First-principles data

ordered Hg0.8Zn0.2Te (space group R3m), (11-20) facet, thickness t = 6.8 Å / GGA-PBEsol / specific surface energy: 0.20 J/m²
TiHfSe4 (space group P-3m1), As substituting for Se (next to 3 Ti), 6.25% As / LDA / electronic density of states near the Fermi level (within about 0.4 eV): 0.272 states/eV per atom